{"formula": "tetragonal Ag2 Cd1 Se4 Si1", "sg": "I-42m", "case": "V(Ag)⁰ defect, Ag-rich conditions", "xc": "r2SCAN+rVV10", "ΔEf without atomic relaxation [eV]": 0.83}
{"formula": "cubic Ca4 O19 Ru6", "sg": "I23", "case": "V(Ca)⁰ defect, Ca-rich conditions", "xc": "r2SCAN meta-GGA", "ΔEf without atomic relaxation [eV]": 9.67}